Calculated properties

When an O vacancy with added 2 H near the interface of SiO2 on the polar faces of 4H-SiC (3.1 Å into the amorphous SiO2 from interface 1, the Si face, (0001), of 4H-SiC against SiO2) is calculated with HSE06 hybrid DFT (remark: one site in one model; the passivant doesn't stay bonded at the defect; this method missed its lab check), the isotropic hyperfine coupling constant A_iso of the 29Si nucleus with the most spin density, charge state +3 is -1016.5 MHz.